Calculated properties

According to DFT (r2SCAN), Pd6Ca5P6 in Pmma, No. 51 has an average Ca Bader charge of 1.45 e, an average Pd Bader charge of -0.48 e and an average P Bader charge of -0.73 e.
According to DFT (r2SCAN), Zr3Ac2K2O10 in I4/mmm, No. 139 has an average K Bader charge of 0.84 e, an average Ac Bader charge of 2.29 e, an average Zr Bader charge of 2.60 e and an average O Bader charge of -1.41 e.
According to DFT (r2SCAN), BaF2 in P6_3/mmc, No. 194 has an average Ba Bader charge of 1.71 e and an average F Bader charge of -0.85 e.
According to r2SCAN+U, 2H-AgFeO2 in P63/mmc has an average Ag Bader charge of 0.53 e, an average Fe Bader charge of 1.92 e and an average O Bader charge of -1.23 e.
According to r2SCAN+rVV10, VCeBa3S6 in R-3c, No. 167 has an average Ba Bader charge of 1.48 e, an average Ce Bader charge of 1.87 e, an average V Bader charge of 1.42 e and an average S Bader charge of -1.29 e.
At the DFT (r2SCAN) level, Sr2Pd3ZnGe4 in P-4m2 shows an average Sr Bader charge of 1.40 e, an average Pd Bader charge of -0.75 e, an average Zn Bader charge of 0.13 e and an average Ge Bader charge of -0.17 e.
According to r2SCAN+U, PdCdCuO4 in Imma, No. 74 has an average Cu Bader charge of 1.22 e, an average Cd Bader charge of 1.28 e, an average Pd Bader charge of 1.50 e and an average O Bader charge of -1.00 e.
According to DFT (r2SCAN), Co2NiPtN in P4/mmm has an average Co Bader charge of 0.79 e, an average Ni Bader charge of 0.55 e, an average Pt Bader charge of -0.79 e and an average N Bader charge of -1.34 e.
According to DFT (r2SCAN), TeSeO4 in Cc, No. 9 has an average Te Bader charge of 2.53 e, an average Se Bader charge of 2.10 e and an average O Bader charge of -1.16 e.
According to DFT (r2SCAN), Ni7GaBi2As2 in I4/mmm has an average Ni Bader charge of -0.08 e, an average Ga Bader charge of 0.42 e, an average Bi Bader charge of 0.26 e and an average As Bader charge of -0.19 e.
At the r2SCAN+rVV10 level, Ba2NiIrSi2 in P-4m2 shows an average Ba Bader charge of 0.93 e, an average Ni Bader charge of -0.25 e, an average Ir Bader charge of -1.96 e and an average Si Bader charge of 0.18 e.
At the r2SCAN+rVV10 level, BaLi2I4 in I-42d, No. 122 shows an average Li Bader charge of 0.90 e, an average Ba Bader charge of 1.52 e and an average I Bader charge of -0.83 e.
At the DFT (r2SCAN) level, Mg14GaSi in P-6m2 shows an average Ga Bader charge of -2.62 e and an average Si Bader charge of -3.20 e.
According to DFT (r2SCAN), CaTi2Ir2 in I4/mmm has an average Ca Bader charge of 1.41 e, an average Ti Bader charge of 1.38 e and an average Ir Bader charge of -2.08 e.
According to DFT (r2SCAN), MnRbOSe in Pmmn, No. 59 has an average Rb Bader charge of 0.78 e, an average Mn Bader charge of 1.46 e, an average O Bader charge of -1.35 e and an average Se Bader charge of -0.90 e.
At the DFT (r2SCAN) level, BaMg4Au4 in P42/nmc shows an average Ba Bader charge of 1.35 e, an average Mg Bader charge of 1.52 e and an average Au Bader charge of -1.86 e.
According to r2SCAN+rVV10, AuYSrTe3 in Pnma, No. 62 has an average Sr Bader charge of 1.50 e, an average Y Bader charge of 1.87 e, an average Au Bader charge of -0.48 e and an average Te Bader charge of -0.96 e.
According to r2SCAN+rVV10, Bi6PtNi2 in P-31m, No. 162 has an average Ni Bader charge of -0.31 e, an average Pt Bader charge of -0.83 e and an average Bi Bader charge of 0.24 e.
According to DFT (r2SCAN), Ag2Ca2Ba3 in C2/m, No. 12 has an average Ba Bader charge of 0.83 e, an average Ca Bader charge of 0.76 e and an average Ag Bader charge of -2.00 e.
According to r2SCAN+U, CrNiTeO6 in P-31c, No. 163 has an average Ni Bader charge of 1.44 e, an average Cr Bader charge of 2.08 e, an average Te Bader charge of 3.42 e and an average O Bader charge of -1.16 e.
According to r2SCAN+rVV10, TlPd2K2 in R-3m, No. 166 has an average K Bader charge of 0.54 e, an average Pd Bader charge of -0.54 e and an average Tl Bader charge of 0.01 e.
According to DFT (r2SCAN), Ca3Y2UN6 in C2/m has an average Ca Bader charge of 1.45 e, an average Y Bader charge of 1.99 e, an average U Bader charge of 2.44 e and an average N Bader charge of -1.80 e.
According to DFT (r2SCAN), NaRuP2O8 in R-3, No. 148 has an average Na Bader charge of 0.94 e, an average Ru Bader charge of 2.28 e, an average P Bader charge of 3.86 e and an average O Bader charge of -1.37 e.
At the DFT (r2SCAN) level, Mn4Sc2Si3C3 in C2/c, No. 15 shows an average Sc Bader charge of 1.62 e, an average Mn Bader charge of 0.79 e, an average Si Bader charge of -0.63 e and an average C Bader charge of -1.50 e.
According to DFT (r2SCAN), InCoSc2C in P4/mmm, No. 123 has an average Sc Bader charge of 1.56 e, an average Co Bader charge of 0.01 e, an average In Bader charge of -1.30 e and an average C Bader charge of -1.83 e.
At the DFT (r2SCAN) level, GaPd2Mg3 in P4/mmm, No. 123 shows an average Mg Bader charge of 1.58 e, an average Pd Bader charge of -1.74 e and an average Ga Bader charge of -1.25 e.
At the DFT (r2SCAN) level, Al2ZnAu2La in P-3m1, No. 164 shows an average La Bader charge of 1.60 e, an average Au Bader charge of -2.36 e, an average Zn Bader charge of 0.14 e and an average Al Bader charge of 1.49 e.
At the DFT (r2SCAN) level, Ni3Zr2Sc in P4/mmm, No. 123 shows an average Sc Bader charge of 1.49 e, an average Zr Bader charge of 1.39 e and an average Ni Bader charge of -1.43 e.
At the r2SCAN+rVV10 level, PuI2Cl in Immm shows an average Pu Bader charge of 1.86 e, an average I Bader charge of -0.57 e and an average Cl Bader charge of -0.72 e.
At the DFT (r2SCAN) level, Al4Ir4Sr3 in I-43m, No. 217 shows an average Sr Bader charge of 1.35 e, an average Ir Bader charge of -2.63 e and an average Al Bader charge of 1.61 e.
According to DFT (r2SCAN), WSrBa2O6 in C2/m, No. 12 has an average Ba Bader charge of 1.60 e, an average Sr Bader charge of 1.59 e, an average W Bader charge of 3.14 e and an average O Bader charge of -1.32 e.
At the DFT (r2SCAN) level, Ga2BaGe2 in Cmcm, No. 63 shows an average Ba Bader charge of 1.31 e, an average Ga Bader charge of -0.03 e and an average Ge Bader charge of -0.62 e.